- a-SiO2/largely crystalline HfO2 stack with a dipole layer of 75% P/25% Ge oxide: r2SCAN with HSE06's opening (remark: a learned potential made the glass) calculated slab bandgap 4.747 eV
- amorphous SiO2/largely crystalline HfO2 with an oxide layer of Th, at 3.6×10¹⁴ cations/cm²: r2SCAN with HSE06's opening (remark: a learned potential made the glass; this method failed its lab check) calculated slab bandgap 5.046 eV
- a-SiO2/largely crystalline HfO2 stack with a dipole layer of 50% Mg/50% Zr oxide: r2SCAN with HSE06's opening (remark: a learned potential made the glass) calculated slab bandgap 5.022 eV
- a-SiO2/largely crystalline HfO2 stack with a dipole layer of 75% Y/25% Ge oxide: r2SCAN with HSE06's opening (remark: a learned potential made the glass) calculated slab bandgap 4.925 eV
- amorphous SiO2/largely crystalline HfO2 with an oxide layer of 50% Ra and 50% Yb: r2SCAN with HSE06's opening (remark: a learned potential made the glass; 4f levels left out) calculated slab bandgap 4.819 eV
- a-SiO2/largely crystalline HfO2 stack with a dipole layer of 75% Mo/25% Ba oxide: r2SCAN with HSE06's opening (remark: a learned potential made the glass) calculated slab bandgap 3.169 eV
- a-SiO2/largely crystalline HfO2 stack with a dipole layer of 75% Ba/25% Cs oxide: r2SCAN with HSE06's opening (remark: a learned potential made the glass) calculated slab bandgap 4.355 eV
- a-SiO2/largely crystalline HfO2 stack with a dipole layer of 75% Sn/25% Al oxide: r2SCAN with HSE06's opening (remark: a learned potential made the glass) calculated slab bandgap 3.709 eV
- a-SiO2/largely crystalline HfO2 stack with a dipole layer of 50% Dy/50% V oxide: r2SCAN with HSE06's opening (remark: a learned potential made the glass; 4f levels left out) calculated slab bandgap 3.218 eV
- a-SiO2/largely crystalline HfO2 stack with a dipole layer of 75% Al/25% B oxide: r2SCAN with HSE06's opening (remark: a learned potential made the glass) calculated slab bandgap 4.985 eV
- a-SiO2/largely crystalline HfO2 stack with a dipole layer of 50% Ba/50% Mg oxide: r2SCAN with HSE06's opening (remark: a learned potential made the glass) calculated slab bandgap 4.820 eV
- amorphous SiO2/largely crystalline HfO2 with an oxide layer of 75% Gd and 25% Ba: r2SCAN with HSE06's opening (remark: a learned potential made the glass; 4f levels left out) calculated slab bandgap 4.950 eV
- a-SiO2/largely crystalline HfO2 stack with a dipole layer of 75% Ge/25% Pr oxide: r2SCAN with HSE06's opening (remark: a learned potential made the glass; 4f levels left out) calculated slab bandgap 4.865 eV
- a-SiO2/largely crystalline HfO2 stack with a dipole layer of 75% Mo/25% Pb oxide: r2SCAN with HSE06's opening (remark: a learned potential made the glass) calculated slab bandgap 3.222 eV
- a-SiO2/largely crystalline HfO2 stack with a dipole layer of 75% Ti/25% Lu oxide: r2SCAN with HSE06's opening (remark: a learned potential made the glass) calculated slab bandgap 4.259 eV
- a-SiO2/largely crystalline HfO2 stack with a dipole layer of 75% Sr/25% Nb oxide: r2SCAN with HSE06's opening (remark: a learned potential made the glass) calculated slab bandgap 4.478 eV
- a-SiO2/largely crystalline HfO2 stack with a dipole layer of 75% Ge/25% Be oxide: r2SCAN with HSE06's opening (remark: a learned potential made the glass) calculated slab bandgap 4.822 eV
- a-SiO2/largely crystalline HfO2 stack with a dipole layer of 75% V/25% Sn oxide: r2SCAN with HSE06's opening (remark: a learned potential made the glass) calculated slab bandgap 2.940 eV